Simulation summary

a shorted MIM capacitor with a wurtzite GaN(0001) layer and LaNiO3(001) electrodes (NiO2 termination) (8 cation planes, cubic perovskite LaNiO3 electrodes pseudomorphically strained to the film, single domain) was studied in r2SCAN+rVV10 (remark: not checked against measurements), where its min. principal electrode strain for lattice matching to the film (tensile > 0) equals -1.2 % and its higher principal epitaxial strain of the electrode on the film (tensile positive) equals 2.7 %.
Within r2SCAN+rVV10, a shorted capacitor of wurtzite Al0.86B0.14N (0001) between Ta(111) electrodes (8 cation planes thick, ordered alloy with zigzag chains of the rarer cation, bcc Ta strained to fit the film, single domain) (remark: not checked against measurements) is found to have a min. principal electrode strain for lattice matching to the film (tensile > 0) of -0.7 % and a higher principal epitaxial strain of the electrode on the film (tensile positive) of -0.4 %.
a shorted capacitor of tetragonal (P42/nmc) ZrO2 (100) between Ta-ended TaN(111) electrodes (8 cation planes thick, clamped to the polar phase's lattice, pseudocubic indices, fourfold axis in the plane along the polar phase's long axis, rock-salt TaN strained to fit the film, abrupt single-domain model) was studied in r2SCAN+rVV10 (remark: not checked against measurements), where its min. principal electrode strain for lattice matching to the film (tensile > 0) equals -2.2 % and its higher principal epitaxial strain of the electrode on the film (tensile positive) equals -1.9 %.
Within r2SCAN+rVV10, WZ Ga0.67Sc0.33N(0001) between Ti-terminated TiB2(0001) plates with no voltage across them (8 cation layers, ordered alloy with the minority cation in zigzag chains, AlB2-structure TiB2 electrodes strained to the film's in-plane lattice, single domain) (remark: not checked against measurements) is found to have a min. principal electrode strain for lattice matching to the film (tensile > 0) of -5.3 % and a higher principal epitaxial strain of the electrode on the film (tensile positive) of -5.3 %.